Calculated properties

At the RPBE level, the (010) surface of Sc3In2N5 in Immm (4.6 Å film) shows a valence band maximum below the vacuum level of 3.87 eV.

According to rSCAN, γ-SnF₂ in P4₁2₁2, #92 has a calculated bandgap energy of 3.55 eV.

At the DFT (PBE) level, neutral Hᵢ in BaAg₂Se₂ in I4/mmm, #139 (25 atoms per supercell) shows a calculated largest Eg near the Fermi energy of 0.506 eV and a calculated E_gap (HOMO-LUMO) of 0.000 eV.

According to DFT (PBE), the (001) surface of orthorhombic NiGe in Pnma (5.8 Å film) has an electron work function of 4.36 eV.

At the DFT (PBE) level, In₅AlN₄As₂ in Cm, #8 shows an electronic density of states near the Fermi level (within about 0.4 eV) of 0.096 states/eV per atom.

At the WC level, neutral V_La in LaAlSi in I4₁md, #109 (30 atoms per supercell) shows a calculated E_gap (HOMO-LUMO) of 0.000 eV.

Experiment gives HfO2 (phase not stated) a band gap of 6.0 eV (gate oxide). At the HSE06@PBE level, N_O (3-fold site) in ferroelectric orthorhombic HfO₂ (site fraction 1/16) shows a calculated largest Eg near the Fermi energy of 2.837 eV, a calculated E_gap (HOMO-LUMO) of 2.651 eV, a total spin magnetic moment of the cell of 1 Bohr magnetons and a maximum site-projected spin moment of 0.264 Bohr magnetons.

At the vdW-DF2 level, the (1 0 0) face of TiNiSi₂ in Pmn2₁, #31 (3.8 Å thick film) (remark: doubtful: it includes the strain energy of another functional's geometry) shows a surface energy of 1.06 J/m^2.

According to r2SCAN+rVV10, an ultrathin sheet of ZrSiTe in P4/nmm, #129 (1L) (remark: doubtful) has an electron work function of 4.89 eV.

According to DFT (PBEsol), Y₂ScAlO₆ in R-3, #148 (remark: without LO-TO splitting) has a highest Γ-point phonon frequency of 715 1/cm.

According to optB88-vdW, the (010) surface of LiGaS2 in Pna21 (3.9 Å film) (remark: doubtful: it includes the strain energy of another functional's geometry) has a surface energy of 0.59 J/m^2.

At the DFT (r2SCAN) level, the (1 1 0) face of PdNi₃ in Pmmm, #47 (8.3 Å thick film) shows an electronic density of states near the Fermi level (within about 0.2 eV) of 1.092 states/eV per atom, a spin polarization near the Fermi level of -74.88 % and a maximum site-projected spin moment of 0.940 Bohr magnetons.

According to rSCAN, HfTiZr₂Nb₂N₆ in Amm2, #38 (remark: doubtful: it includes the strain energy of another functional's geometry) has an energy relative to the composition-weighted average of HfZrNbN₃ and TiZrNbN₃ in their I4mm forms of 2.266 meV per atom.

At the DFT (PBE) level, neutral Oᵢ in HfGeSi₄N₈ in I-4, #82 (28-atom supercell, elemental reference states) (remark: doubtful: it includes the strain energy of another functional's geometry) shows a formation energy of 0.43 eV.

According to vdW-DF-cx, the (0 1 0) face of AgGaSeTe in Cc, #9 (12.9 Å thick film) (remark: doubtful: it includes the strain energy of another functional's geometry) has a surface energy of 0.39 J/m^2.

Experimentally, AlAs (F-43m) has an ionisation energy of 6 eV. At the PBE+D3 level, the (1 1 0) face of B3 AlAs (18.2 Å thick film) shows a valence band maximum below the vacuum level of 5.38 eV.